DFT results

## ZnRh4Zr2Sc (R-3m), -1.5% biaxial strain in the (11-20) plane
PET-MAD-S 1.6 (machine-learned potential) results
strain energy: 5.431 meV/atom
⟨σ∥⟩ (tension positive): -3.669 GPa

## AgBaN (C2/c), +1.2% uniaxial strain along [010]
PET-MAD-S 1.6 (machine-learned potential) results
strain energy: 0.552 meV/atom
longitudinal stress in uniaxial tension (+) or compression (−): 0.686 GPa

## Cu2BaO2 (I4_1/amd), +1% biaxial strain in the (001) plane
PBEsol results
strain energy: 0.418 meV/atom

## In4Y2O9 (Cm), +2% biaxial strain in the (001) plane
r2SCAN results
strain energy: 8.497 meV/atom
⟨σ∥⟩ (tension positive): 5.179 GPa

## NaClF (I4/mmm), +0.8% biaxial strain in the (110) plane
PET-MAD-S 1.6 (machine-learned potential) results
strain energy: 0.411 meV/atom
⟨σ∥⟩ (tension positive): 0.470 GPa

## VZn2Se4 (I-4), +1.2% biaxial strain in the (001) plane
PET-OMat-S (machine-learned potential) results
strain energy: 1.003 meV/atom
⟨σ∥⟩ (tension positive): 0.531 GPa

## GeSiO4 (I4_1md), +1.5% biaxial strain in the (001) plane
PET-OMAD-S (machine-learned potential) results
strain energy: 4.724 meV/atom
⟨σ∥⟩ (tension positive): 5.647 GPa

## FeSi5 (I4/mcm), -3% biaxial strain in the (001) plane
CHGNet 0.3.0 (machine-learned potential) results
strain energy: 11.68 meV/atom
⟨σ∥⟩ (tension positive): -4.802 GPa

## Al3Ir2Mn (P4/mmm), -1.2% biaxial strain in the (110) plane
r2SCAN results
remark: doubtful
strain energy: 4.160 meV/atom
⟨σ∥⟩ (tension positive): -4.212 GPa

## Al2NbZr3C2 (P3m1), +2% biaxial strain in the (0001) plane
PET-OMat-S (machine-learned potential) results
strain energy: 11.47 meV/atom
⟨σ∥⟩ (tension positive): 5.296 GPa

## elpasolite YNaCs2Br6 (Fm-3m), +1.6% biaxial strain in the (001) plane, other dimensions held
PET-OMat-S (machine-learned potential) results
strain energy: 2.031 meV/atom
⟨σ∥⟩ (tension positive): 0.501 GPa

## Al4Ga3Ba2Ge (P-4m2), +1.5% biaxial strain in the (001) plane
PET-MAD-S 1.6 (machine-learned potential) results
strain energy: 2.948 meV/atom
⟨σ∥⟩ (tension positive): 1.357 GPa

## MnFe2Pt2Pd5 (P4mm), -2.4% biaxial strain in the (001) plane, other dimensions held
PBEsol results
remark: doubtful
strain energy: 24.87 meV/atom

## Ni2Co4Ir (R3m), -1% biaxial strain in the (0001) plane
PET-OMat-S (machine-learned potential) results
strain energy: 3.530 meV/atom
⟨σ∥⟩ (tension positive): -4.952 GPa

## NbTa3Co7Cu (P3m1), +3% shear strain between [1-100] and [0001]
MACE-MPA-0 (machine-learned potential) results
strain energy: 1.481 meV/atom
shear stress τ: 1.234 GPa

## Ni2WSi3 (Pmc2_1), +0.75% biaxial strain in the (100) plane
PET-OMAD-S (machine-learned potential) results
strain energy: 0.870 meV/atom
⟨σ∥⟩ (tension positive): 1.399 GPa

## NpSi2 (neptunium disilicide) (C2/c), +3% biaxial strain in the (010) plane
PET-OMat-S (machine-learned potential) results
strain energy: 21.39 meV/atom
⟨σ∥⟩ (tension positive): 5.755 GPa

## InAu (Pnma), +3.6% uniaxial strain along [100]
r2SCAN results
remark: doubtful
strain energy: 2.669 meV/atom

## ZrAl3-type InPd3, +1.5% uniaxial strain along [001]
PBEsol results
strain energy: 0.697 meV/atom
longitudinal stress in uniaxial tension (+) or compression (−): 1.029 GPa

## BiAs3Se6 (P21/m), -1.5% biaxial strain in the (001) plane
PET-MAD-S 1.6 (machine-learned potential) results
strain energy: 2.273 meV/atom
⟨σ∥⟩ (tension positive): -0.864 GPa

## Pb5S2Se2Te (C2/m), -2.25% uniaxial strain along [010], other dimensions held
PET-OMAD-S (machine-learned potential) results
strain energy: 6.048 meV/atom
longitudinal stress in uniaxial tension (+) or compression (−): -3.172 GPa

## BTe3O3F15 (P63/m), -1.5% biaxial strain in the (0001) plane
r²SCAN+D3(BJ) results
strain energy: 1.068 meV/atom
⟨σ∥⟩ (tension positive): -0.862 GPa

## rock-salt InN (Fm-3m), -1.6% biaxial strain in the (001) plane
SevenNet-l3i5 (machine-learned potential) results
strain energy: 6.033 meV/atom
⟨σ∥⟩ (tension positive): -4.799 GPa

## Ga2ScAl3N4P2 (Cm), +2% biaxial strain in the (001) plane, other dimensions held
r2SCAN results
strain energy: 9.680 meV/atom
⟨σ∥⟩ (tension positive): 5.305 GPa